First-principles data

glassy InGaZnO4, O atom (bonded to 3 Ga; to 1 In and 2 Ga without the defect; 2.89 Å from the defect) at interstitial H (charge -1; as H on metal; nearest metals In at 1.8 Å, Zn at 2.0 Å, Ga at 2.9 Å, Ga at 3.0 Å and Ga at 3.2 Å) | LAK on r²SCAN geometries (remark: such values missed their lab check; a learned potential made the glass; usually not the lowest form at this charge; includes a lasting rearrangement of the glass) | quadrupole coupling C_Q of ¹⁷O 4.88 MHz
tetragonal Ca5Ge3 (I4/mcm, no. 140), r2SCAN-relaxed structure | LAK + Boltzmann transport with a constant mean free path (remark: the same calculation in r2SCAN missed its lab check; the structure isn't fully relaxed; its Fermi surface is small, so slight doping could change this greatly; a component's sign depends on the scattering that is assumed) | ordinary weak-field Hall coefficient at 295 K (negative if electron-like) (field along a) 33.0 ×10⁻¹⁰ m³/C | ordinary weak-field Hall coefficient at 295 K (negative if electron-like) (field along c) -111 ×10⁻¹⁰ m³/C | ordinary weak-field Hall coefficient at 295 K (negative if electron-like) (averaged over directions) -14.9 ×10⁻¹⁰ m³/C
pristine TiN(100), O atom (bonded to H and C; donating an H bond to N) of intact adsorbed HCOOH, surface coverage 0.86 nm⁻² | RPBE ΔSCF on r²SCAN+rVV10 geometries (remark: its lab check passed, but had no case like this; at best metastable, as a reacted form is lower) | core-level O 1s binding energy (from the Fermi level, calibrated to one measured line) 533.28 eV
free-standing (10-11) film of 8 cation layers cut from hexagonal (P-3m1) La2O3, bare slab, Miller indices for a 3.9 × 3.9 × 6.1 Å cell | r²SCAN on r²SCAN+rVV10 geometries (remark: not checked against measurements) | surface energy (mean of both faces) 1.30 J/m2 | energy relative to the bulk hexagonal (P-3m1) phase 277.4 meV per cation | magnitude of the difference between its faces' vacuum levels 0.01 eV
fcc Cu Σ3(112)[1-10] symmetrical tilt grain boundary with Zr solute, solute replacing Cu at the GB plane, 0.63 nm² of boundary per solute atom | DFT-r2SCAN (remark: this method missed its lab check) | segregation energy from a substitutional site in bulk Cu (negative if bound) -0.31 eV
amorphous GaZnO_x (Ga/Zn = 1/1), Zn atom (bonded to 4 O; 3.50 Å from the defect) at an O vacancy holding one H (charge +1; as H on metal; the missing O was bonded to 2 Ga and 1 Zn; nearest metals Zn at 1.9 Å, Ga at 2.1 Å, Ga at 2.2 Å, Ga at 3.2 Å and Zn at 3.2 Å) | LAK on r²SCAN geometries (remark: such values missed their lab check; a learned potential made the glass) | quadrupole coupling C_Q of ⁶⁷Zn -27.1 MHz
formation of the HfCl2⁺/O⁻ ion pair in electron collisions with free HfOCl2 molecules | B2GP-PLYP-D3(BJ)//ωB97X-D3(BJ) (remark: not checked against measurements) | thermochemical threshold energy at 0 K 13.44 eV
MeCHO adsorbed on amorphous SiO2 with 4.1 F per nm², coverage 0.69 per nm², intact | ωB97M-V//r²SCAN+rVV10 (remark: not checked against measurements; one small patch, and a learned potential made the glass; the surface is metastable, as it has a lower form; at best metastable, as a reacted form is lower in r2SCAN+rVV10) | adsorption energy (negative if bound) -0.59 eV